Computed values

| Formula | Symmetry | Method | DOS near EF (about ±0.2 eV) [states/eV per atom] |
|---|---|---|---|
| Hf₃ZrCN₃ | #221 | HSE | 0.215 |